| formula | space group | case | theory | remark | result |
|---|---|---|---|---|---|
| NbSi2C3 | P3m1 | - | BLYP | doubtful | density of states within about 0.4 eV of the Fermi level 0.381 states/eV per atom |
| MoAlB | C2/c | lead atom occupying an aluminum lattice site (Pb_Al), on 1 of 10 sublattice sites | vdW-DF-C09 | - | density of states within about 0.4 eV of the Fermi level 0.258 states/eV per atom |
| CoNiSi4 | R-3m | neutral Ni vacancy, 24-atom cell | PBE | - | density of states within about 0.4 eV of the Fermi level 0.281 states/eV per atom |
| Mg6CdIn | P4/mmm | - | r2SCAN | - | density of states within about 0.4 eV of the Fermi level 0.375 states/eV per atom |
| NbW3Se2S2Te4 | Pm | iodine atom occupying a tellurium lattice site (I_Te) (site 2 of 4), I doping level: 12.5% | optB88-vdW | - | density of states within about 0.4 eV of the Fermi level 0.400 states/eV per atom |
| VS2 | - | neutral vanadium-site vacancy (v_V) in a sheet, 36-site supercell | PBE | - | density of states within about 0.4 eV of the Fermi level 0.513 states/eV per atom; spin polarisation near the Fermi level 5.35 %; net spin moment of the cell 2.899 μB; largest spin moment on one atom 0.496 μB |
| AlB2As2P | P3m1 | neutral boron on the aluminum site (B_Al) (site 2 of 2), 48-site supercell | PBEsol | - | density of states within about 0.4 eV of the Fermi level 0.099 states/eV per atom |
| Ti2CuAl | P4/mmm | lead atom occupying an aluminum lattice site (Pb_Al), Pb doping level: 25% | LDA | - | density of states within about 0.4 eV of the Fermi level 1.000 states/eV per atom |
| CoPtNi2Si4 | Pm | - | r2SCAN | - | density of states within about 0.4 eV of the Fermi level 0.275 states/eV per atom |
| HfMoN2 | P-6m2 | zirconium atom occupying a hafnium lattice site (Zr_Hf), Zr doping level: 11.1% | LDA | - | density of states within about 0.4 eV of the Fermi level 0.302 states/eV per atom |
| WSiC2 | P6_3mc | gallium atom occupying a silicon lattice site (Ga_Si), Ga doping level: 25% | r2SCAN | - | density of states within about 0.4 eV of the Fermi level 0.396 states/eV per atom |
| In4Bi3P | I4mm | - | PBEsol | - | density of states within about 0.4 eV of the Fermi level 0.353 states/eV per atom; energy of mixing from InBi and InP in the P4/nmm structure 34.09 meV/atom |